indium gallium zinc oxide (InGaZnO4) [P2/m, No. 10], Va_{O}–Ga_{Zn} pair, cations ordered, O site, first shell of 3 In + 1 Zn with mean distance 2.12 Å, m_tot = 1 μB at q = +2 and 0 μB at q = +1, metastable (not lowest-energy) state at q = +1; HSE (remark: one charge is never the lowest (negative U); the pair isn't bound at some charges; such values missed their lab check); relaxation energy (charge +2, from the geometry of charge +1) 1.51 eV; relaxation energy (charge +1, from the geometry of charge +2) 0.99 eV